Computed values

Within r2SCAN (VASP, free layers: 2, layers: 6), O on Re(0001) under +3% strain is found to have a O adsorption energy at 1/4 ML of -4.04 eV, a O adsorption energy from 1/4 to 1/2 ML of -3.88 eV, a change in work function at 1/4 ML of 0.02 eV and a upright O vibration at 1/4 ML of 525 cm⁻¹. Within the mean of r2SCAN and BEEF-vdW, oxygen on Zr(0001) at +2% strain is found to have a O adsorption energy at 1/4 ML of -6.12 eV, a O adsorption energy from 1/4 to 1/2 ML of -5.93 eV, a O adsorption energy from 1/2 to 1 ML of -5.30 eV, a change in work function at 1/4 ML of -0.18 eV, a upright O vibration at 1/4 ML of 413 cm⁻¹ and an energy of swapping the top two layers under oxygen of 0.00 eV/atom. oxygen on a monolayer of Zn on Ir(111) at -4% strain was studied in PET-MAD (a learned potential), where its O adsorption energy at 1/4 ML equals -2.84 eV, its O adsorption energy from 1/4 to 1/2 ML equals -2.35 eV, its O adsorption energy from 1/2 to 1 ML equals 0.172 eV and its upright O vibration at 1/4 ML equals 439 cm⁻¹. Within r2SCAN (VASP, four layers), oxygen on a monolayer of W on Ir on Pt(111) at +0.6% strain is found to have a O adsorption energy at 1/4 ML of -4.44 eV and a change in work function at 1/4 ML of -0.37 eV. Within RPA (GPAW), atomic oxygen on the Pt(111) surface is found to have a O adsorption energy at 1/4 ML of -1.16 eV, a O adsorption energy from 1/4 to 1/2 ML of -0.562 eV and a O adsorption energy from 1/2 to 1 ML of 0.476 eV. Within BEEF-vdW (VASP), oxygen adsorbed on a single atomic layer of aluminum on tungsten (110) is found to have a O adsorption energy at 1/4 ML of -4.58 eV and a upright O vibration at 1/4 ML of 453 cm⁻¹. Within the mean of r2SCAN and BEEF-vdW, oxygen adsorbed on a single atomic layer of nickel on copper (111) is found to have a O adsorption energy at 1/4 ML of -2.63 eV, a O adsorption energy from 1/4 to 1/2 ML of -1.73 eV, a O adsorption energy from 1/2 to 1 ML of -0.225 eV, a change in work function at 1/4 ML of 0.75 eV, a upright O vibration at 1/4 ML of 473 cm⁻¹ and an energy of swapping the top two layers under oxygen of 0.34 eV/atom. Within PET-MAD (a learned potential), oxygen on a -4.8% strained vanadium (110) surface with a layer of nickel just beneath the top atomic layer is found to have a O adsorption energy at 1/4 ML of -6.00 eV, a O adsorption energy from 1/4 to 1/2 ML of -5.43 eV, a O adsorption energy from 1/2 to 1 ML of -4.08 eV and a upright O vibration at 1/4 ML of 512 cm⁻¹. Within r2SCAN (VASP, free layers: 2, layers: 4), atomic oxygen on the Re monolayer supported on Ru/Pt(111) at a strain of +1.5% is found to have a O adsorption energy at 1/4 ML of -3.86 eV and a O adsorption energy from 1/4 to 1/2 ML of -3.72 eV. Within PET-MAD (a learned potential), oxygen chemisorbed on a one-atom-thick aluminum overlayer on cadmium on the (0001) face of magnesium is found to have a O adsorption energy at 1/4 ML of -5.38 eV, a O adsorption energy from 1/4 to 1/2 ML of -5.60 eV, a O adsorption energy from 1/2 to 1 ML of -6.33 eV and a upright O vibration at 1/4 ML of 320 cm⁻¹. oxygen on a monolayer of Os on Re on Os(0001) at +1% strain was studied in PET-MAD (a learned potential), where its O adsorption energy at 1/4 ML equals -3.69 eV, its O adsorption energy from 1/4 to 1/2 ML equals -3.25 eV, its O adsorption energy from 1/2 to 1 ML equals -2.48 eV and its upright O vibration at 1/4 ML equals 511 cm⁻¹. Within BEEF-vdW (Quantum ESPRESSO), atomic oxygen on the Ir monolayer supported on Os/Ru(0001) at a strain of -3% is found to have a O adsorption energy at 1/4 ML of -1.18 eV, a O adsorption energy from 1/4 to 1/2 ML of -0.663 eV, a O adsorption energy from 1/2 to 1 ML of 0.478 eV and a upright O vibration at 1/4 ML of 483 cm⁻¹. Within PET-MAD (a learned potential), oxygen adsorbed on a single atomic layer of rhenium on rhodium (111) is found to have a O adsorption energy at 1/4 ML of -4.18 eV, a O adsorption energy from 1/4 to 1/2 ML of -4.22 eV, a O adsorption energy from 1/2 to 1 ML of -3.72 eV and a upright O vibration at 1/4 ML of 530 cm⁻¹. Within r2SCAN (our DFT code, free layers: 2, layers: 4), O on Ir(111) under +4% strain is found to have a O adsorption energy at 1/4 ML of -2.32 eV, a change in work function at 1/4 ML of -0.06 eV and a upright O vibration at 1/4 ML of 422 cm⁻¹. Within r2SCAN (our DFT code), O on Pd(111) under +1% strain is found to have a O adsorption energy at 1/4 ML of -1.54 eV and a change in work function at 1/4 ML of 0.55 eV. Within PET-MAD (a learned potential), atomic oxygen on the Tc monolayer supported on Au/Pd(111) at a strain of +4% is found to have a O adsorption energy at 1/4 ML of -5.53 eV, a O adsorption energy from 1/4 to 1/2 ML of -4.62 eV, a O adsorption energy from 1/2 to 1 ML of -3.83 eV and a upright O vibration at 1/4 ML of 386 cm⁻¹.